Simulation summary

Formula & Space group & Functional & Mean atomic volume [Å3/atom] \\
\hline
SbTe2 & P-3m1, trigonal & r²SCAN+D4 & 32.1 \\
Li2GeS3 & Cmc21, orthorhombic & DFT-r2SCAN & 20.4 \\